Within r²SCAN+rVV10, H/Mo(110) with 4.8 H atoms nm⁻² adsorbed on the originally clean surface (0.84 nm² cell) (remark: this method missed its lab check on level shifts) is found to have a work function of 4.64 eV and a change in surface work function compared with the surface before modification of -0.02 eV.
Within RPBE//r²SCAN+rVV10, F/Al(111) with 4.8 F atoms nm⁻² adsorbed on the originally clean surface (0.83 nm² cell) (remark: a rebuilt layer, which a real surface needn't reach; r2SCAN+rVV10 missed its lab check on level shifts) is found to have a work function of 4.47 eV and a change in surface work function compared with the surface before modification of 0.45 eV.
a layer of adsorbed CHC on N-terminated ε-TaN(10-11) (1.12 nm² cell) was studied in rev-vdW-DF2, where its surface work function at 4.5 adsorbates/nm² equals 4.48 eV, its adsorbate Bader charge, averaged over the adlayer, at 4.5 adsorbates/nm² equals -1.03 e, its surface work function at 5.4 adsorbates/nm² equals 4.40 eV, its adsorbate Bader charge, averaged over the adlayer, at 5.4 adsorbates/nm² equals -0.84 e, its surface work function at 6.3 adsorbates/nm² equals 4.27 eV and its adsorbate Bader charge, averaged over the adlayer, at 6.3 adsorbates/nm² equals -0.71 e.
Within r²SCAN, a freestanding (111) thin film (t = 0.71 nm) of cubic Al3Sc (#221) (3 atomic layers) (remark: this method missed its lab check on elements' work functions) is found to have a work function of 4.24 eV.